| Formula | Symmetry | Case | Method | Remark | Result |
|---|---|---|---|---|---|
| RuAl | Pm-3m, #221 | suspended (111)-oriented film, 1.12 nm in thickness,, 13 atomic layers thick, Al-terminated top and bottom, current in the [10-1] direction at 300 K | RPBE on rescaled r2SCAN geometries | not checked against measurements | ballistic conductance normalised to width 10.6 G₀/nm; conductance per unit cross-section in the ballistic limit 0.726 ×10¹⁵ S/m²; ballistic conductance per unit area relative to bulk 0.547; bulk-normalized conductivity (CRTA, same τ as bulk) 0.232 |
| P21/c monoclinic phase of Hf₀.₅Zr₀.₅O₂ with Ca dopants at 3.12% of cation sites and charge-neutralizing O vacancies at 1.56% of sites | - | lattice-matched to the polar phase's (001) plane under -1% biaxial strain, own minimum-energy orientation, cation disorder from a single Zr₁₆Hf₁₅CaO₆₃ SQS | r²SCAN | not checked against measurements | energy relative to the polar orthorhombic Pca2_1 film -37.4 meV per formula unit |
| Al2O3 | R-3c | cleavage on the (11-20) plane, corundum-type structure, cut between atomic planes 0.54 Å apart, with O outermost on both sides | r²SCAN | on a k-mesh that may miss the band edges | calculated band gap at a rigid opening of 1.4 Å 3.14 eV; calculated band gap at a rigid opening of 1.9 Å 2.66 eV; calculated band gap at a rigid opening of 2.6 Å 2.44 eV; calculated band gap at a rigid opening of 3.6 Å 2.42 eV |
| amorphous phase of In-Ga-Zn-O with 1:2:1 cation stoichiometry | - | O atom (neighbours Ga at 1.81 Å (which has 4 O), In at 2.18 Å (5 O), In at 2.18 Å (6 O); 2.78 Å from the defect) at an O vacancy (charge +1; the missing O was bonded to 1 In, 1 Ga and 1 Zn; nearest metals In at 1.9 Å, Zn at 2.0 Å, Ga at 2.7 Å, Zn at 3.4 Å and Ga at 3.5 Å) | r²SCAN | a learned potential made the glass; it may ionize in a larger cell; this form is never the stable one in HSE06 | l = 0 component of the spin population in the atom's PAW augmentation sphere 0.005 electrons; p-projected spin density integrated over the atomic PAW sphere 0.033 electrons |
| amorphous Ta2O5 | - | reaction Ta-O + NH3 → Ta-NH2 + H-O of one molecule with one Ta-O bond, at one 2.04 Å bond picked for a low transition state, with the attacked Ta bonded to 6 O, and the leaving O to 2 Ta at an angle of 159° to the bond | rev-vdW-DF2 on r2SCAN+rVV10 geometries | barely checked against measurements; a learned potential made the glass; other bonds change too; probably about 0.2 eV too low, to judge by coupled cluster on molecules; the search is unsure in glasses with a metal; the attacked bond doesn't fully break; includes a lasting rearrangement of the glass; a higher saddle may lie on the way | transition state energy ETS (referenced to the free gas and pristine glass) 0.17 eV |
| Si | Fd-3m, #227 | ordered alloy formed by replacing 1 out of every 8 Si atoms with Ge, P-43m Si₇Ge cell, zero net charge, (111)[11-2] shear deformation with all other strains free to relax | r²SCAN | - | d(Si–Ge) of the most stretched bond at shear strain γ = 0% 2.391 Å; d(Si–Ge) of the most stretched bond at shear strain γ = 1.4% 2.391 Å; d(Si–Ge) of the most stretched bond at shear strain γ = 3.5% 2.392 Å; d(Si–Ge) of the most stretched bond at shear strain γ = 7% 2.396 Å; d(Si–Ge) of the most stretched bond at shear strain γ = 10.5% 2.402 Å; d(Si–Ge) of the most stretched bond at shear strain γ = 14% 2.409 Å |
| amorphous phase of In-Ga-Zn-O with 5:1:3 cation stoichiometry | - | O atom (bonded to 3 In and 1 Zn at 1.98 to 2.22 Å), non-defective cell, melt-quench realization 3 | r²SCAN | such values missed their lab check; a learned potential made the glass | C_Q(¹⁷O) 1.74 MHz; η (EFG) 0.56 |
| methylated a-SiO₂ (SiOCH model) with 2.8 Si-CH₃ and 1.4 OH per nm² | - | reaction C-H* + RuO4 → C-(RuO4·H)* at a full inhibitor layer of bis(dimethylamino)dimethylsilane (bound by SiMe2(NMe2)2 + H* → SiC4H12N* + C2H7N; 0.7 per nm²), 1.45 nm² surface unit cell, gas-phase pressure of 10 Pa | transition-state theory on HSE06-D3(BJ)//r2SCAN+rVV10 | not checked against measurements; one patch of a glass that a learned potential made; the slab may have a lower form; with estimated vibrations | log10 of the site-normalized net reaction rate in s⁻¹ at 150 °C, with competing channels neglected -8.4; log10 of the site-normalized net reaction rate in s⁻¹ at 250 °C, with competing channels neglected -6.8; log10 of the site-normalized net reaction rate in s⁻¹ at 350 °C, with competing channels neglected -5.7 |
| monoclinic ZrO₂ | P2₁/c, #14 | Te substitutional on O, O site, CN = 4 (Zr), d_avg = 2.21 Å, M = 1 μB (q = +3), 0 μB (q = +2), metastable at q = +2 | r²SCAN | it has rearranged away from the named sites; one charge is never the lowest (negative U); the host also self-traps holes; such energies were too low in their lab check | Eem^vert (h⁺ capture, initial q = +2) 0.69 eV; vertical excitation energy from the VBM to the defect level, initial charge state +3 2.94 eV |
| β-Si3N4(0001) with 6.0 NH2 and 6.0 NH per nm² | - | etch step (*N)2(*NH)SiH + HF(g) → (*N)2SiHF···*NH2 (HF adding across the Si-N back bond (to *NH)), 1.50 nm² cell | HSE06-D3(BJ)//r2SCAN+rVV10 | not checked against measurements | reactant adsorption energy (negative if bound) -0.70 eV; reaction energy from separated reactants to product 0.11 eV; ΔEr for the best of the sites examined (separated reactants to product) 0.02 eV |
| InGaZnO₄ (amorphous) | - | O atom (neighbours Ga at 1.85 Å (which has 4 O), Ga at 1.86 Å (4 O), Zn at 2.00 Å (4 O); 2.83 Å from the defect) at an O vacancy (charge +2; the missing O was bonded to 1 In and 2 Ga; nearest metals In at 2.1 Å, Ga at 2.6 Å, Ga at 2.7 Å, Ga at 2.8 Å and Zn at 3.0 Å), spectral broadening 1 eV, measured ZnO peak used as the energy calibration standard | LAK with a full core hole on r2SCAN geometries | not checked against measurements; a learned potential made the glass; includes a lasting rearrangement of the glass | O K-edge absorption intensity at the top of peak 1 of 3 (as a cross section) 1.11 Mb; X-ray absorption cross-section σ at the 2nd of 3 O K-edge peaks 0.53 Mb; photoabsorption cross-section σ at the 3rd of 3 O K-edge peaks 0.36 Mb |
| the gas-phase dissociative electron attachment e⁻ + Ta(O)H → TaH + O⁻ | - | - | ωB97M-V//ωB97X-D3(BJ) | not checked against measurements; includes a large, rough spin-orbit shift; a ground state's spin is unsure | reaction threshold energy from thermochemistry at 0 K 6.33 eV |
| amorphous In2O3 | - | O atom (of a hydroxyl; neighbours In at 2.18 Å (which has 5 O), In at 2.19 Å (5 O), In at 2.29 Å (7 O); H at 1.001 Å; 1.0 Å from the defect) at interstitial H (charge +1; as a hydroxyl; nearest metals In at 2.5 Å, In at 2.5 Å, In at 2.7 Å, In at 2.8 Å and In at 2.9 Å) | LAK on r2SCAN geometries | such values missed their lab check; a learned potential made the glass | C_Q(¹⁷O) -5.02 MHz; η (EFG) 0.12 |
| monoclinic ZrO2(010) between TiN(001) electrodes | - | model's only Ti atom bonded to five N in the electrode in a stack | PBEsol on r2SCAN geometries | atoms' shifts narrowly missed their lab check; one small model of the interface; the stack has a lower, rebuilt form; the stack's own moments are left out | initial-state Ti 2p CLS vs. the electrode-interior average -0.11 eV |
| the gas-phase reaction [Al(SiH3)3]2 → 2 Al(SiH3)3 | - | - | ωB97M-V//PBE0-D3(BJ) | not checked against measurements | 298 K dissociation enthalpy 116.5 kJ mol⁻¹; ΔGr at 298 K and 1 bar 45 kJ mol⁻¹; ΔGr at 500 K and 1 bar -3 kJ mol⁻¹; ΔGr at 700 K and 1 bar -49 kJ mol⁻¹ |
| ScSi | Cmcm, #63 | (110) face, outer planes as cut: Si/Si/Sc/Sc at depths of 0.0/0.6/1.6/2.7 Å, axes: 4.0 × 9.9 × 3.7 Å | RPBE//rev-vdW-DF2 | not checked against measurements | specific surface energy (at mid-range chemical potentials) 1.7 J m-2 |
| amorphous RuO₂ film on Ru(0001) bearing 3.8 OH/nm² (model of the native oxide on Ru) | - | reaction SiMe3(NMe2) → C5H14NSi* + H* (by C-H scission; SiMe3(NMe2) = (dimethylamino)trimethylsilane), A = 1.57 nm² per cell | r2SCAN+rVV10 | one patch of a glass that a learned potential made | bond distance of the new H-O bond in the final state 1.00 Å; bond distance of the new C-O bond in the final state 1.49 Å |
| cyclo[C(CH₃)(SiI₂)CHCHCHCH]* → MeCp* + SiI₂* on Si-terminated PtSi(011) (b < a < c) | - | - | optB88-vdW//rev-vdW-DF2 | the same calculation in rev-vdW-DF2 missed its lab check | barrier height from the adsorbed reactant to the transition state 1.35 eV |
| amorphous HfO2 with 6.7 F per nm² | - | reaction Hf* + 4 F* + 2 NH3(g) → Hf vacancy + HfF4(NH3)2(g) at a top Hf atom (originally bonded to 5 F and 1 O), 1.19 nm² cell | RPBE//r2SCAN+rVV10 | not checked against measurements; one patch of a glass that a learned potential made; the surface is metastable, as it has a lower form | energy of the overall reaction per atom removed 0.28 eV |
| polar orthorhombic (Pca21) ZrO2 with Y on 12.5% of the cation sites and compensating vacancies on 3.12% of the O sites | - | (111) film at 0% biaxial strain, one quasi-random Zr28Y4O62 cell, single domain, axis 1 the long one and 3 along the polarization as counted from fluorite | r2SCAN+rVV10 | a more distorted form of the stress-free polar phase is lower | clamped-ion term e33^(0) 0.54 C m⁻²; internal-strain term of e33 -1.46 C m⁻²; elastic constant C33 without internal-strain relaxation 412 GPa |
| V_O+H+F near the interface of amorphous Al₂O₃ on amorphous InGaZn₄O₇ | - | 0.2 Å from interface 1 on the amorphous Al₂O₃ side | r²SCAN | one site in one model; shallow levels aren't counted | only stable charge state within the gap of amorphous InGaZn₄O₇ 2 e |
| gas-phase dissociation Ni(MeCp)2 → Ni(MeCp) + MeCp | - | - | B2GP-PLYP-D3(BJ)//ωB97X-D3(BJ) | not checked against measurements | dissociation energy at 0 K 3.06 eV |
| Al₀.₂₅Ga₀.₇₅N grown pseudomorphically on GaN(0001) | - | Al atom (bonded to 4 N at 1.83 to 2.29 Å; 2.7 Å from the defect's centre; 1.7 Å into the Al0.25Ga0.75N from the interface at the N face (000-1) of GaN) at an N vacancy (charge +3; 0.9 Å into the GaN from the interface at the N face (000-1) of GaN) in a stack | r2SCAN ΔSCF on HSE06 geometries | atoms' shifts narrowly missed their lab check; one small model of the interface; the alloy is an ordered stand-in; the frozen core made Al's shifts 12% off in test molecules | Al 2p binding energy shift with respect to the same atom without the defect 1.55 eV |
| MoSi₂(10-11) surface reaction CH₃CHCH₂* → CH₃CHCH* + H* (hexagonal crystal structure, Si-terminated slab) | - | - | optB88-vdW//rev-vdW-DF2 | the same calculation in rev-vdW-DF2 missed its lab check | barrier height from the adsorbed reactant to the transition state 0.79 eV; saddle-point energy with respect to the gaseous reactant -0.58 eV |
| wurtzite AlN with Sb on 8.33% of the cation sites | - | stress-free, one quasi-random Al44Sb4N48 cell, single domain | PBEsol | the same calculation in r2SCAN+rVV10 missed its lab check | 33 component of the piezoelectric strain tensor d 4.0 pm/V; 31 component of the piezoelectric strain tensor d -1.9 pm/V; 15 component of the piezoelectric strain tensor d -1.4 pm/V; d33,f of a substrate-clamped film along the c axis 2.78 pm/V |
| uncharged aqueous species [Si(C₆H₆O₇)(OH)₂(H₂O)] | - | trigonal bipyramidal, singlet, ligand bound by 1 alcohol O and 1 carboxyl O, protonated at carboxyl O ×2; ligand, in any protonation state: citrate | B3LYP-D4/C-PCM with no outer waters | - | O–H distance for the bond involving the most positive hydrogen atom 0.974 Å; zero-point energy correction 492.4 kJ mol⁻¹; co-ordination number of the silicon centre 5 |
| Cu | Fm-3m, #225 | step running along the [010] direction on the (100) facet, obtained from the unreconstructed stepped (401) surface with single-layer steps and 7.1 Å terraces | PBEsol | - | E_step(unrelaxed) − E_step(relaxed) per step period 53 meV; number of missing neighbors within 3.03 Å per step period, in excess of those of the terraces 2; repeat distance along the step 3.57 Å; height of the surface step 1.78 Å |
| monoclinic Ga₂O₃ | - | oxygen divacancy, O sites: CN = 3 to Ga, d_avg = 1.87 Å, and CN = 3 to Ga, d_avg = 1.87 Å, M = 1 μB (q = +1), 0 μB (q = 0), metastable at q = +1 | HSE06 | one charge is never the lowest (negative U); the carrier changes its orbital on the way; such barriers missed their lab check, and real ones can be far lower | classical barrier for electron capture at charge state +1 (configuration-coordinate diagram) 0.15 eV; Marcus barrier height for electron trapping at the defect with charge +1 0.20 eV |
| wurtzite Al₀.₆₇Sc₀.₃₃N co-doped with Mg (2.08% of cation sites) and Hf (2.08% of cation sites) | - | unstressed, one Al₃₀Sc₁₆HfMgN₄₈ SQS, uniform polarity inversion across the flat-layer hexagonal state | PBEsol | not checked against measurements | ΔEsw (switching barrier) 41.6 meV per formula unit; energy of the switched state relative to the initial state, with the dopant sites unchanged 4.5 meV per formula unit; half the switched polarization along c 104.5 μC/cm2 |
| otherwise adsorbate-free Si(001)-(2×1) capped by one monolayer of Ge | - | reaction SiH2Cl* → SiHCl* + H* (decomposition of an adsorbed fragment; the group's H moves to a surface Ge atom that is three or more bonds from its site, and its Si atom bonds to a surface Ge atom that is three or more bonds from its site) at the two atoms of one dimer (Ge-SiH2Cl and Ge-Cl), A = 2.36 nm² per surface cell | transition-state theory on RPBE//r2SCAN+rVV10 | r2SCAN+rVV10 missed its lab check on barriers; a lower path may exist; a state with two lone dangling bonds may have a lower, spin-polarized form | base-10 logarithm of the barrier-crossing rate constant in s⁻¹ at 400 °C -5.4; base-10 logarithm of the barrier-crossing rate constant in s⁻¹ at 600 °C -1.4; base-10 logarithm of the barrier-crossing rate constant in s⁻¹ at 800 °C 1.1; base-10 logarithm of the barrier-crossing rate constant in s⁻¹ at 1000 °C 2.9 |
| tetragonal-phase Hf₀.₅Zr₀.₅O₂ (P42/nmc) with substitutional nitrogen on 9.38% of the anion sublattice and 4.69% of oxygen sites left empty as compensating vacancies | - | cell and ions relaxed to zero stress, single Hf₁₆Zr₁₆O₅₅N₆ SQS cell | r2SCAN+rVV10 | - | effective CN of Hf 6.7; mean bond length at Hf sites 2.148 Å; effective CN of Zr 6.8; mean bond length at Zr sites 2.163 Å; effective CN of N 3.9; mean bond length at N sites 2.169 Å |
| Heusler Cu₂ZrAl | Fm-3m, #225 | after r2SCAN structural relaxation | HSE06 | - | average Fermi velocity 8.68 ×10⁵ m/s |